Calculations on a freestanding (211)-oriented antipolar Pbca HfO$_2$ thin film with a thickness of 5 cation layers (indexed on a 10.0 × 5.2 × 5.0 Å cell, with 4 H2O taken up on each face per 89 Å² cell) with LDA on r²SCAN+rVV10 geometries (remark: the same calculation in r2SCAN+rVV10 missed its lab check) yield a surface energy (mean of both faces, relative to the crystal and free H2O at 0 K) of 0.2 J/m2 and an energy change from the bare film (per H2O taken up, negative if favorable) of -1.814 eV.